Computed values

Ba2Zn4Al2SiGe (No. 38) | r2SCAN | mean nearest-neighbour (NN) distance of silicon for a coordination number of 5: 2.586 Å
Mg2La2Ag2Si3Ge (No. 5) | r2SCAN | mean nearest-neighbour (NN) distance of silicon for a coordination number of 5: 2.604 Å | mean nearest-neighbour (NN) distance of germanium for a coordination number of 5: 2.657 Å
Sr2Pd2Au2SiGe3 (No. 5) | r2SCAN | mean nearest-neighbour (NN) distance of silicon for a coordination number of 5: 2.480 Å | mean nearest-neighbour (NN) distance of germanium for a coordination number of 5: 2.590 Å